{"formula": "trigonal Ti₂PtS₄Se₂", "sg": "P3m1", "xc": "r²SCAN+D3(BJ)", "ΔHf [eV/atom]": -1.15}
{"formula": "tetragonal NaTl₂NbSe₄", "sg": "I4̄2m", "xc": "TPSS", "ΔHf [eV/atom]": -0.73}